DFT results

Compound & Space group & System & Method & Remark & Result \\
\hline
α-cristobalite SiO₂(101) surface with 4.9 single silanol groups per nm² & - & band of the O-H stretch of weakly hydrogen-bonded OH bonded to Si (one mode per cell) at the reacting site before the step O-H* + InMe3 → O-InMe2* + CH4, 1.6 nm² cell & DFT (PBEsol) & such values missed their lab check in r2SCAN+rVV10 & harmonic wavenumber 3493 cm-1 \\
cubic AlAs & - & F-for-As substitution, charge +2, F relaxed off the site, no free-carrier scattering, 1e20 defects/cm³ & r²SCAN + T-matrix and Boltzmann transport & this method missed its lab check on dopants that give free carriers; the defect's scattering is probably a little low & lattice thermal conductivity at 300 K (free paths limited by boundaries to 20 nm) 5.71 W/(m K); lattice thermal conductivity at 300 K (free paths limited by boundaries to 100 nm) 10.2 W/(m K); lattice thermal conductivity at 300 K (free paths limited by boundaries to 1000 nm) 16.5 W/(m K) \\
m-phase HfO₂ (P21/c) containing aluminum at 6.25% and tantalum at 6.25% of all cations & - & clamped to the polar phase's (001) plane at +2% biaxial strain, in its own lowest orientation, one quasi-random Hf28Al2Ta2O64 cell & r²SCAN+rVV10 & - & effective coordination number of Al 5.4; mean bond length of Al 1.944 Å; effective coordination number of Hf 6.6; mean bond length of Hf 2.118 Å; effective coordination number of Ta 6.6; mean bond length of Ta 2.037 Å \\
Si:In (Fd-3m, 3.12 at.% substitutional, N_In = 1.5×10²¹ cm⁻³) & - & periodic array of neutral dopants, at the undoped r2SCAN lattice, no spin-orbit coupling & r2SCAN meta-GGA & not checked against measurements & number of free holes per dopant 1 \\
gas-phase dissociative electron attachment e⁻ + CF2CFCF2 → CF2=C=CF2 + F⁻ & - & parent molecule: pentafluoroallyl radical & ωB97M-V//ωB97X-D3(BJ) & not checked against measurements & thermochemical threshold energy at 0 K -0.60 eV \\
4H-SiC & P63mc & interstitial Pt, net spin 1 μB at charge +1 and 0 μB at charge 0 & HSE06 + one-dimensional multiphonon theory & depends on where the coupling is taken; such values missed their lab check badly, and real capture can be far faster & direct multiphonon capture cross-section at 300 K (hole capture at charge 0) 1.6e-16 cm²; direct multiphonon capture cross-section at 150 K (hole capture at charge 0) 1.7e-16 cm²; direct multiphonon capture cross-section at 450 K (hole capture at charge 0) 1.9e-16 cm²; direct multiphonon capture coefficient at 300 K (hole capture at charge 0) 1.5e-09 cm³/s; activation energy of the capture cross-section near 300 K (hole capture at charge 0) 0.00 eV \\
diamond cubic Si & - & substitutional Sn dopant next to a H interstitial, net spin 1 μB at charge 0 and 0 μB at charge -1 & HISS & one charge is never the lowest (negative U) & mass-weighted displacement ΔQ between the charge states (0/-1) 1.72 amu^½ Å; largest displacement of an atom between the charge states (0/-1) 0.13 Å \\
adsorbed SiClI₃ on the silicon-terminated (210) surface of HfSi (indexed with b < c < a) & - & - & rev-vdW-DF2 & an adsorbate has partly split; a pose with a barely broken bond is lower; some starts fell apart, so it may be short-lived & zero-point energy change on adsorption -0.03 eV; net Bader charge on the adsorbate -1.49 e; work function change on adsorption (one adsorbate per 1.07 nm²) 0.30 eV; highest harmonic wavenumber of the adsorbate 255 cm-1 \\